First-principles data

Calculations on the (110) surface of FePtNi2 [Pmmm] (8.5 Å film) with DFT (r2SCAN) yield a work function of 5.1 eV. With PET-OMat-S (machine-learned potential), we obtain for InAlPAs(11-20) [P3m1] (8.2 Å film) a surface energy of 0.5 J/m². Calculations on a 2D sheet of PtTe2 with rSCAN yield an ionization potential of 5.0 eV. With DFT (PBEsol), we obtain for Hf substituting for In (site 1 of 2) in InGaP2 [Cm] (16.7% Hf) a lattice constant a of 6.923 Å, a lattice constant b of 12.04 Å, a lattice constant c of 6.887 Å, a mean distance from the doped site to its 4 nearest neighbours of 2.487 Å and a change in volume per atom of 0.198 %. With PET-OMat-S+D3(BJ) (machine-learned potential), we obtain for a 2D sheet of In2Te5 [Cmc2_1] (1 layer) a cleavage energy of 0.4 J/m². Calculations on WPtTe4 [P2_1/m] with DFT (LDA) (remark: doubtful: it includes the strain energy of another functional's geometry) yield an energy of formation of -0.1 eV per atom. Calculations on a neutral vacancy on the C sublattice (V_{C}) (next to 6 Ta) in TiTaAlC [P-3m1] (32-atom cell) with DFT (r2SCAN) yield a density of states within about 0.4 eV of the Fermi level of 0.374 states/eV per atom. With DFT (PBE), we obtain for a neutral vacancy on the Ga sublattice (V_{Ga}) (site 2 of 5) in Ga5AlN4P2 [P3m1] (36-atom cell) a density of states within about 0.4 eV of the Fermi level of 0.207 states/eV per atom.